The (100) surface of Hg3In [Pmmn] (11.4 Å film) was studied in DFT (PBE), where its electron work function equals 4.07 eV.
a (010)-oriented orthorhombic WCrGe2Si2 surface [Amm2] (film thickness 9.1 Å) was studied in vdW-DF-C09 (remark: doubtful), where its electron work function equals 4.38 eV.